Simulation summary

Calculations on the reaction O-SiH3* + iPrOH → O-SiH2(OiPr)* + H2 (co-reactant's ligand exchange; following O-H* + SiH3(NiPr2) → O-SiH3* + HNiPr2; the grafted Si is bonded to one O of the surface) on (101) face of α-cristobalite (SiO₂) bearing 4.9 single silanols (≡Si–OH) per square nanometre (1.63 nm² cell) with transition-state theory on rev-vdW-DF2//r2SCAN+rVV10 (remark: r2SCAN+rVV10 missed its lab check on barriers; a higher saddle may lie on the way) yield a common logarithm of the rate coefficient in s⁻¹ for reaction from the adsorbed state at T = 300 °C of 1.0 and a common logarithm of the rate coefficient in s⁻¹ for reaction from the adsorbed state at T = 400 °C of 2.5.